## clean α-Al2O3(0001), surface Al atom (bonded to 3 O, and to F of the adsorbate; 0.2 Å above the adsorbate-free surface's top heavy atom; one of 2 alike) beside intact adsorbed hexafluoroacetylacetone (enol), surface coverage 0.73 nm⁻²
r2SCAN on r2SCAN+rVV10 geometries results
remark: at best metastable, as a reacted form is lower; a bond of the surface opens
Bader charge on Al in the ground state: 2.48 e
net Bader charge of the core-ionized aluminum atom, core-hole charge included: 2.97 e
difference between the highest and lowest initial-state Al 2p3/2 shifts of like atoms: 0.17 eV

## isolated Al atom on suspended defect-free single-layer h-BN, strained 4% biaxially in tension, adsorbed state, relaxed
r2SCAN+rVV10 results
Bader charge on the Al atom: 0.39 e
Hirshfeld spin moment of Al: 0.51 Bohr magnetons
total spin moment M_tot: 1 Bohr magnetons
nearest-neighbour Al–N distance: 2.33 Å
nearest-neighbour Al–B distance: 2.53 Å

## bare AlN (10-10) substrate, Al atom (in CH3AlCl; bonded to C and Cl, and to 2 N and Al of the surface) of reacted AlMe2Cl (split into CH3AlCl (on Al and N) and CH3 (on Al)), surface coverage 1.08 nm⁻²
r2SCAN on r2SCAN+rVV10 geometries results
remark: other products may be lower
Bader charge on Al in the ground state: 2.33 e
net Bader charge of the core-ionized aluminum atom, core-hole charge included: 2.40 e
number of electrons gained by the adsorbate on core-hole formation from Bader analysis, which overestimates the charge transfer: 0.46

## alpha-quartz silica (space group #154), F_{O}-Al_{Si} pair, charge 0, atom: Al with 3 O at 1.68 to 1.70 Å and 1 F at 1.89 Å, part of the defect
r2SCAN meta-GGA results
ground-state Bader charge of Al: 2.50 e